- the gas-phase dissociation Cr(CO)3 → Cr(CO)2 + CO: ωB97M-V//ωB97X-D3(BJ) (remark: not checked against measurements; a ground state's spin is unsure; spin-contaminated) bond strength (BDE, 0 K) 1.16 eV
- the gas-phase dissociation WCl5(PMe3) → WCl5 + PMe3: ωB97M-V//ωB97X-D3(BJ) (remark: not checked against measurements) bond strength (BDE, 0 K) 1.53 eV
- gas-phase dissociation ZnCl(OPh) → Zn(OPh) + Cl: B2GP-PLYP-D3(BJ)//ωB97X-D3(BJ) (remark: not checked against measurements) bond strength (BDE, 0 K) 4.37 eV
- reaction SnH(NH₂)₂(g) → SnH(NH₂)(g) + NH₂(g): CCSD(T)//ωB97X-D3(BJ) (remark: not checked against measurements) bond strength (BDE, 0 K) 1.54 eV